Crystal & Symmetry & System & Functional & Remark & Result \\
\hline
orthorhombic palladium diselenide & Pbca, no. 61 & neutral missing selenium atom, 24 atoms per supercell & optB88-vdW & - & density of states within about 0.4 eV of the Fermi level 0.631 states/eV per atom \\
Ti4Al3Si5 & Cm & - & AM05 & - & density of states within about 0.4 eV of the Fermi level 0.438 states/eV per atom \\
PbSn₂Si & P2₁/m, no. 11 & gallium-for-lead substitution, site fraction 1/8 & DFT (PBEsol) & - & density of states within about 0.4 eV of the Fermi level 0.197 states/eV per atom \\
Al₅Co₂ & P6₃/mmc, no. 194 & - & TPSS & doubtful: the average over energy may be far from the value at the Fermi level itself, and can even change the other way & density of states within about 0.4 eV of the Fermi level 0.280 states/eV per atom \\
Co₂Zr & Fd-3m, no. 227 & aluminum-for-cobalt substitution, site fraction 1/16 & DFT (PBEsol) & - & density of states within about 0.4 eV of the Fermi level 1.205 states/eV per atom; net spin moment of the cell 0.001 μB; largest spin moment on one atom 0.001 μB \\
MoW₃ & Cmmm, no. 65 & zirconium-for-tungsten substitution (site 4 of 4), doped with 8.33% zirconium & DFT (PBEsol) & - & density of states within about 0.4 eV of the Fermi level 0.479 states/eV per atom \\
ZrCo₂Si₂ & I4/mmm, no. 139 & - & DFT (PBE) & - & density of states within about 0.4 eV of the Fermi level 0.568 states/eV per atom \\
Cu₃Pt₂Ir & P3m1, no. 156 & - & DFT (PBE) & - & density of states within about 0.4 eV of the Fermi level 0.802 states/eV per atom; spin polarisation near the Fermi level -2.99 % \\
Mo₃W & Immm, no. 71 & - & rSCAN & - & density of states within about 0.4 eV of the Fermi level 0.558 states/eV per atom \\
Hf₃CN₂ & P-3m1, no. 164 & sulfur-for-nitrogen substitution, site fraction 1/8 & DFT (PBEsol) & - & density of states within about 0.4 eV of the Fermi level 0.264 states/eV per atom \\
MoTaS₄ & P-6m2, no. 187 & yttrium-for-tantalum substitution, site fraction 1/4 & PBE+D3(BJ) & - & density of states within about 0.4 eV of the Fermi level 0.251 states/eV per atom \\
In₈CoLa₂ & P4/mmm, no. 123 & lead-for-indium substitution (site 3 of 3), doped with 6.25% lead & vdW-DF-cx & - & density of states within about 0.4 eV of the Fermi level 0.501 states/eV per atom \\
Ag₂SrSi₂ & I4/mmm, no. 139 & - & DFT (r2SCAN) & - & density of states within about 0.4 eV of the Fermi level 0.290 states/eV per atom \\
ZrHf₆C₇ & R-3m, no. 166 & scandium-for-hafnium substitution (site 2 of 3), doped with 16.7% scandium & AM05 & - & density of states within about 0.4 eV of the Fermi level 0.225 states/eV per atom \\
rhombohedral elemental antimony & R-3m, no. 166 & substitutional germanium, site fraction 1/32 & DFT (PBEsol) & - & density of states within about 0.4 eV of the Fermi level 0.262 states/eV per atom \\
L12 Pt3Ni & Pm-3m & neutral Ni-on-Pt antisite, 32-atom cell & DFT (PBE) & - & density of states within about 0.4 eV of the Fermi level 1.493 states/eV per atom; largest spin moment on one atom 0.894 μB; spin polarisation near the Fermi level -0.68 % \\
TiMoSe₂Te₂ & P3m1, no. 156 & neutral antisite tellurium on the selenium sublattice (next to 3 Mo), 24 atoms per supercell & r2SCAN+D3(BJ) & - & density of states within about 0.4 eV of the Fermi level 0.326 states/eV per atom \\
cubic zirconium mononitride & - & phosphorus-for-nitrogen substitution, site fraction 1/16 & DFT (r2SCAN) & - & density of states within about 0.4 eV of the Fermi level 0.319 states/eV per atom \\
Pb₂SnLa & P4/mmm, no. 123 & - & rSCAN & doubtful: the average over energy may be far from the value at the Fermi level itself, and can even change the other way & density of states within about 0.4 eV of the Fermi level 0.568 states/eV per atom \\
WSnS₂TeSe & P3m1, no. 156 & - & DFT (r2SCAN) & - & density of states within about 0.4 eV of the Fermi level 0.181 states/eV per atom \\
Pt2Ni5 & R-3m & Fe substituting for Ni (site 1 of 3), 20% Fe & DFT (PBE) & - & density of states within about 0.4 eV of the Fermi level 1.255 states/eV per atom; spin polarisation near the Fermi level -58.93 %; net spin moment of the cell 6.069 μB; largest spin moment on one atom 2.778 μB \\
AgCa & Cmcm, no. 63 & neutral interstitial calcium, 24 atoms per supercell & DFT (PBE) & - & density of states within about 0.4 eV of the Fermi level 0.585 states/eV per atom \\
Ti5AlSiC3 & R3m & neutral Al-on-Si antisite, 40-atom cell & DFT (PBEsol) & - & density of states within about 0.4 eV of the Fermi level 0.328 states/eV per atom \\
TiScC₂ & R-3m, no. 166 & - & DFT (PBEsol) & - & density of states within about 0.4 eV of the Fermi level 0.417 states/eV per atom \\